compound; space group; theory; remark; energy of mixing from CsLuS2 and CsLaS2 in the R-3m structure [meV/atom]
cesium lanthanum lutetium sulfide (Cs3LaLu2S6); C2/m, no. 12; HSE; doubtful: it includes the strain energy of another functional's geometry; 10.22